Computed values

A neutral N interstitial in Y3Rh2 in R-3 (30-atom cell) was studied in HSE03, where its density of states within about 0.4 eV of the Fermi level equals 0.504 states/eV per atom.
Within TM, Co2Pt2Ni3 in R3m is found to have a density of states within about 0.4 eV of the Fermi level of 1.129 states/eV per atom, a spin polarisation near the Fermi level of -66.09 % and a largest spin moment on one atom of 1.884 μB.
A neutral Ge vacancy (4-fold site) in Sr2ZnGa4Ge3 in P-4m2 (40-atom cell) was studied in HSE06, where its density of states within about 0.4 eV of the Fermi level equals 0.246 states/eV per atom.
Rh substituting for Co in Co2FeSi in Fm-3m (1 in 16) was studied in r2SCAN, where its density of states within about 0.4 eV of the Fermi level equals 0.412 states/eV per atom, its spin polarisation near the Fermi level equals -31.30 %, its net spin moment of the cell equals 47.5 μB and its largest spin moment on one atom equals 3.122 μB.
Within HSE12s, a neutral Ca-on-Ag antisite in Ca3Ag2Zn7 in C2/m (36-atom cell) is found to have a density of states within about 0.4 eV of the Fermi level of 0.386 states/eV per atom.
tetragonal ZnAgYLa in #99 was studied in HSE03, where its density of states within about 0.4 eV of the Fermi level equals 0.789 states/eV per atom.
Within HSE06, Li_Cu (next to 10 Cu and 2 Rh) in tetragonal Cu8Rh in #139 (1 in 24) is found to have a density of states within about 0.4 eV of the Fermi level of 0.279 states/eV per atom.
trigonal ordered NbWS0.5Te3.5 in #156 was studied in HISS, where its density of states within about 0.4 eV of the Fermi level equals 0.357 states/eV per atom.
TaMo4Si3 in C2/c was studied in mBEEF, where its density of states within about 0.4 eV of the Fermi level equals 0.612 states/eV per atom.
Within r2SCAN+SOC, CaIrB in C2/m is found to have a density of states within about 0.4 eV of the Fermi level of 0.280 states/eV per atom.
In_Mn in Heusler SnCo2Mn (1 in 8) was studied in r2SCAN, where its density of states within about 0.4 eV of the Fermi level equals 0.540 states/eV per atom, its spin polarisation near the Fermi level equals -5.60 %, its net spin moment of the cell equals 38.61 μB and its largest spin moment on one atom equals 3.549 μB.
triclinic Ru7Ba2O18 in #2 was studied in r2SCAN+rVV10, where its density of states within about 0.4 eV of the Fermi level equals 0.599 states/eV per atom.
Co_Cu in cubic Cu2YLa in #225 (1 in 16) was studied in HSE06, where its density of states within about 0.4 eV of the Fermi level equals 0.646 states/eV per atom.
A neutral Si vacancy in HfTa3Si2 in Fmm2 (36-atom cell) was studied in HSE06, where its density of states within about 0.4 eV of the Fermi level equals 0.487 states/eV per atom.
Ca2PtGe2 in C2/m was studied in PBEsol, where its density of states within about 0.4 eV of the Fermi level equals 0.424 states/eV per atom.
Hf_Ta (site 2 of 3) in monoclinic NbTa6N7 in #6 (1 in 12) was studied in PBEsol, where its density of states within about 0.4 eV of the Fermi level equals 0.236 states/eV per atom.
Within r2SCAN, Ni substituting for Co in Ti2MoCo in P4/mmm (1 in 8) is found to have a density of states within about 0.4 eV of the Fermi level of 0.801 states/eV per atom, a spin polarisation near the Fermi level of 2.71 %, a net spin moment of the cell of 3.017 μB and a largest spin moment on one atom of 1.089 μB.
Bi_Ge (site 1 of 3) in tetragonal Au3MgBa2Ge4 in #115 (1 in 16) was studied in PBEsol, where its density of states within about 0.4 eV of the Fermi level equals 0.366 states/eV per atom.
Cd_Tl in cubic TlLi3 in #225 (1 in 8) was studied in AM05, where its density of states within about 0.4 eV of the Fermi level equals 0.387 states/eV per atom.
tetragonal Ga2Pt9Y in #123 was studied in r2SCAN+SOC, where its density of states within about 0.4 eV of the Fermi level equals 0.557 states/eV per atom.
A neutral Ar interstitial in HfPt4In in P21/m (24-atom cell) was studied in r2SCAN+SOC, where its density of states within about 0.4 eV of the Fermi level equals 0.314 states/eV per atom.
Within OFR2, trigonal RhLa6Sb2 in #157 is found to have a density of states within about 0.4 eV of the Fermi level of 1.178 states/eV per atom.
Within HSE06, trigonal CoLa6Te2 in #157 is found to have a density of states within about 0.4 eV of the Fermi level of 0.749 states/eV per atom.
Within r2SCAN, Ni substituting for Pt (next to 8 Co, 2 Nb and 2 Ti) in Ti2NbCo6Pt3 in Pm (1 in 6) is found to have a density of states within about 0.4 eV of the Fermi level of 0.497 states/eV per atom, a spin polarisation near the Fermi level of -77.88 %, a net spin moment of the cell of 9.118 μB and a largest spin moment on one atom of 1.417 μB.
Within HISS, vanadium aluminum carbide MAX phase is found to have a density of states within about 0.4 eV of the Fermi level of 0.422 states/eV per atom.
Within r2SCAN, C_N^{0} (site 2 of 4) in triclinic Nb5Zr3C4N4 in #1 (32-atom cell) is found to have a density of states within about 0.4 eV of the Fermi level of 0.321 states/eV per atom.
Sb_Bi^{0} in monoclinic BiSbAs2 in #6 (32-atom cell) was studied in PBEsol, where its density of states within about 0.4 eV of the Fermi level equals 0.180 states/eV per atom.
Within MS-PBEl, Ca substituting for Pd in Pd in Fm-3m (1 in 27) is found to have a density of states within about 0.4 eV of the Fermi level of 1.506 states/eV per atom.
Within PBEsol, a neutral Ta-on-Ru antisite (next to 4 Nb, 5 Ru and 4 Ta) in TiTaNbRu3 in P4mm (24-atom cell) is found to have a density of states within about 0.4 eV of the Fermi level of 0.707 states/eV per atom.
Within HSE06, Va_Si^{0} (5-fold site) in tetragonal OsThSi3 in #107 (25-atom cell) is found to have a density of states within about 0.4 eV of the Fermi level of 0.224 states/eV per atom.
trigonal Ga2Au6Ca in #162 was studied in mTASK, where its density of states within about 0.4 eV of the Fermi level equals 0.290 states/eV per atom.
Ti_Al^{0} in tetragonal Al2PtCo2IrTi2 in #115 (32-atom cell) was studied in PBEsol, where its density of states within about 0.4 eV of the Fermi level equals 0.685 states/eV per atom, its spin polarisation near the Fermi level equals 11.61 %, its net spin moment of the cell equals 10.08 μB and its largest spin moment on one atom equals 1.178 μB.